Simulation summary

## PdCo7Si2Ge2 [Pm, no. 6], Si_Ge^0 (site 1 of 2), 24 atoms per supercell
DFT-r2SCAN results
average nearest-neighbor outward relaxation at the defect site: -0.032 angstrom
maximum displacement of a host atom from its unrelaxed position: 0.047 angstrom

## HfZrPd4In2 [P-6m2]
SOGGA results
remark: doubtful: it includes the strain energy of another functional's geometry
heat of formation: -0.65 eV/atom

## Ba2BiTaO6 [R-3, no. 148], W_Ba, 1 out of 6
vdW-DF-cx results
total magnetic moment per cell: 2.001 μ_B
highest spin moment of any atom: 1.469 μ_B

## LaRuGe3 [I4mm, no. 107], (100) surface plane, 8.8 Å thick film
HSE03+SOC results
theoretical band gap E_g: 0.00 eV